revTPSS gives tetragonal ordered AlSb0.5As0.5 in No. 115 an energy of mixing ΔE_mix (reference states: AlAs and AlSb, both in space group F-43m) of 35.37 meV atom⁻¹.